Simulation summary

crystal; space group; system; functional; bond length H-Sb (at the defect, 64-site cell, one k-point) [Å]
zincblende GaSb; F-43m, #216; zinc-hydrogen pair (Zn_Ga–H_i), charge 0, C3v symmetry; PBEsol at r2SCAN's lattice; 1.766